Calculated properties

the reaction SiHN(C(CH3)(NCH(CH3)2))(CH(CH3)2)* → iPr-amd* + SiH* on Ni-terminated δ-Ni2Si(100) (axes b < a < c) (iPr-amd: N,N'-diisopropylacetamidinate) was studied in RPBE//rev-vdW-DF2 (remark: not checked against measurements), where its reaction energy at infinite separation of the adsorbed species equals 0.12 eV.

Within rev-vdW-DF2, the elementary step CNH2* + * → CNH* + H* on Rh(111) (remark: not checked against measurements) is found to have a reaction energy at infinite separation of the adsorbed species of 0.38 eV.

The reaction MoCl5 → MoCl4* + Cl* at a full inhibitor layer of (dimethylamino)trimethylsilane (bound by SiMe3(NMe2) → SiC5H14N* + ½ H2; 1.9 per nm²), less one molecule per cell, on bare Ru(0001) (1.57 nm² cell) was studied in optB88-vdW//r2SCAN+rVV10 (remark: not checked against measurements; its electronic state is in doubt; other bonds change too), where its reaction energy to the adsorbed products, relative to the separated reactants equals -5.62 eV.

Within r2SCAN+rVV10//rev-vdW-DF2, BCl_ads → B_ads + Cl_ads on the (111) surface of molybdenum (remark: not checked against measurements) is found to have a reaction energy at infinite separation of the adsorbed species of -0.93 eV.

Within ωB97M-V//r2SCAN+rVV10 with a CCSD(T) cluster correction, the reaction GeH2* → Ge* + H2(g) (elimination from an adsorbed fragment; the group's H leaves with one of its own H atoms) bridging neighbouring atoms of two dimers in one row (Si and Si) on otherwise H-covered Si(001)-2×1 (2.36 nm² cell) (remark: not checked against measurements) is found to have an E_rxn to fully separated products of 0.71 eV, a pre-desorption reaction energy (to adsorbed products) of 0.68 eV and an E_des (product) of 0.03 eV.

Within rev-vdW-DF2, the reaction HCl* + O* → OH* + Cl* on Mo/N-terminated β-Mo2N(001) (remark: not checked against measurements) is found to have a reaction energy at infinite separation of the adsorbed species of -1.64 eV.

Within RPBE//rev-vdW-DF2, the reaction Mo(OH)* → Mo* + OH* on Si-terminated tetragonal MoSi2(112) (remark: this method puts whole depositions too far uphill) is found to have a reaction energy at infinite separation of the adsorbed species of 0.18 eV.

the reaction CH3C(CH3)NH* → CH3C(CH3)N* + H* on N/Ti-terminated TiN(100) was studied in rev-vdW-DF2 (remark: not checked against measurements), where its reaction energy at infinite separation of the adsorbed species equals 0.71 eV.

The reaction SiHCl(g) → SiHCl* (addition to dangling bonds; one Si atom bonds to the bare site) at a bare C atom at a step's edge on otherwise H-terminated 4H-SiC(0001) with bilayer steps (co-adsorbed H on an adjacent C, slab supercell with 2.62 nm² surface area per side) was studied in ωB97M-V//r2SCAN+rVV10 (remark: not checked against measurements), where its E_rxn (product vs. separated reactants) equals -2.37 eV.

Within HSE06-D3(BJ)//r2SCAN+rVV10, the reaction O-H* + PH2(tBu) → O-PH(tBu)* + H2 (PH2(tBu) = (tert-butyl)phosphine) on a-SiO2 with a surface OH coverage of 4.1 per nm² (surface cell area 1.45 nm²) (remark: not checked against measurements; one patch of a glass that a learned potential made; the slab has a lower form) is found to have a reaction energy to the adsorbed products, relative to the separated reactants of -0.49 eV, a reaction energy to the fully separated products, referenced to the separated reactants of -0.42 eV and a byproduct desorption energy, E_des of 0.07 eV.

CCCHCO* → CHCO* + C2* on W(110) was studied in rev-vdW-DF2 (remark: not checked against measurements), where its reaction energy at infinite separation of the adsorbed species equals -0.90 eV.

the elementary step CC(O)O* + * → CCO* + O* on Cu(111) was studied in r2SCAN+rVV10//rev-vdW-DF2 (remark: not checked against measurements), where its reaction energy at infinite separation of the adsorbed species equals -1.08 eV.

The reaction CH3* + H* → CH4(g) (recombinative desorption) at two neighbouring top atoms (B-CH3 and Ga-H) on GaN(0001) with H background coverage around the reaction site (three-quarters of the surface atoms H-terminated, A = 1.05 nm² per cell) was studied in RPBE//r2SCAN+rVV10 (remark: not checked against measurements), where its E_rxn to fully separated products equals 0.46 eV, its pre-desorption reaction energy (to adsorbed products) equals 0.70 eV and its E_des (product) equals -0.24 eV.

the reaction cyclo[CH(SiCl3)CHCHCHCH]* → (Cp)* + SiCl3* on Si-terminated CoSi2(111) was studied in rev-vdW-DF2 (remark: not checked against measurements), where its reaction energy at infinite separation of the adsorbed species equals -0.75 eV.

Within r2SCAN+rVV10//rev-vdW-DF2, the reaction SiF4* → SiF3* + F* on Ir(211) precovered with 16.4 Si per nm² (1.09 nm² cell) (remark: not checked against measurements; the surface itself rearranges; the layer rearranges into a lower form than its reference; the layer is metastable) is found to have a reaction energy at infinite separation of the adsorbed species of -0.80 eV.

Within PBE0-D3(BJ) on r2SCAN+rVV10 geometries, the reaction Al-O + H2O → Al-OH + H-O of one molecule with one Al-O bond in glassy Al3O3N (single bond of length 1.74 Å chosen for a low saddle-point energy, nearest neighbours 3 O and 1 N for the attacked Al and 3 Al for the leaving O, angles to the bond at the latter 117° and 126°) (remark: the same calculation in r2SCAN+rVV10 missed its lab check on reaction energies; a learned potential made the glass; other bonds change too; the search is unsure in glasses with a metal; the attacked bond doesn't fully break) is found to have a ΔE_r with respect to the isolated gas molecule and the empty glass host (exothermic if < 0) of 0.06 eV.

The etch step H(g) → H (on its neighbour Si), with the surface's Ge-Si parted (the first reaction of H• near the Ge-Si dimer bond of (*Si)2(*SiF)GeF) on 2×1-reconstructed Si0.5Ge0.5(100) surface, one F per dimer atom (initial Si site coordination: 1 F at 1.59 Å + 3 Ge at 2.38/2.39/2.46 Å, A_cell = 1.22 nm²) was studied in HSE06-D3(BJ)//r2SCAN+rVV10 (remark: not checked against measurements; its electronic state is in doubt; one random arrangement of the alloy), where its product energy with respect to the separated reactants equals -1.20 eV.

the elementary step CCCCC* + * → CCC* + C2* on Si-terminated NbSi2(10-12) was studied in optB88-vdW//rev-vdW-DF2 (remark: not checked against measurements; the surface itself rearranges), where its reaction energy at infinite separation of the adsorbed species equals -0.35 eV.

Within r2SCAN on r2SCAN+rVV10 geometries, the reaction Si-O + HBr → Si-Br + H-O of one molecule with one Si-O bond in porous methylated silica glass (SiCOH) containing two CH3 groups per three Si (modeled by Si27C18O45H54) (single typical site: bond length 1.62 Å, Si under attack with 3 O and 1 C neighbors, departing O with 2 Si neighbors and a bond angle of 141°) (remark: the same calculation in r2SCAN+rVV10 missed its lab check on reaction energies; the glass is a bond-switching model) is found to have a ΔE_r with respect to the isolated gas molecule and the empty glass host (exothermic if < 0) of 0.60 eV.

The reaction ZrCp(NMe2)3 → Zr(C5H5)(NMe2)2* + NMe2* (ZrCp(NMe2)3 = (cyclopentadienyl)tris(dimethylamido)zirconium) on a-HfO2 with a surface OH coverage of 6.7 per nm² (surface cell area 1.19 nm²) was studied in optB88-vdW//r2SCAN+rVV10 (remark: not checked against measurements; one patch of a glass that a learned potential made), where its reaction energy to the adsorbed products, relative to the separated reactants equals -0.57 eV.

Within r2SCAN+rVV10, the reaction O-H* + MoO2Cl2 → O-MoO2Cl* + HCl at a full inhibitor layer of iodoethane (bound by EtI + H* → C2H5* + HI; 4.5 per nm²) on amorphous Al2O3 with 7.2 OH per nm² (1.11 nm² cell) (remark: not checked against measurements; one patch of a glass that a learned potential made; the slab has a lower form) is found to have a reaction energy to the adsorbed products, relative to the separated reactants of -0.56 eV.

Within r2SCAN+rVV10, the reaction Si-H + H2O → Si-OH + H2 of one molecule with one Si-H bond in hydrogenated amorphous silicon nitride (SiN:H) with 20% H (modelled as Si44N62H26) (mean over 3 typical bonds) (remark: this method missed its lab check on reaction energies; the glass is a bond-switching model) is found to have an energy of reaction (referenced to the free gas and pristine glass, with the byproduct desorbed to the gas phase, negative when favorable) of -1.13 eV.

Within rev-vdW-DF2//r2SCAN+rVV10, the etch step Cl2(g) → 2 Cl (each on 1 Ir) (Cl2 breaking its Cl-Cl bond) on bare IrO2(110) surface (1.20 nm² supercell) (remark: not checked against measurements; its electronic state is in doubt) is found to have a product energy with respect to the separated reactants of -3.80 eV.